r2SCAN+rVV10 gives a single Rh adatom on Mo(211) (remark: the slab's magnetism may be an artefact) a minimum adatom–Mo distance at the TS of the lowest-barrier hop of 2.50 Å, a saddle-point height over the outermost atom of the clean surface, lowest-energy hopping path of 1.26 Å, a Bader charge at the saddle point of the lowest-barrier hop of -0.66 e and an absolute Hirshfeld spin moment of the adatom at the saddle point of the easiest hop of 0.02 μB.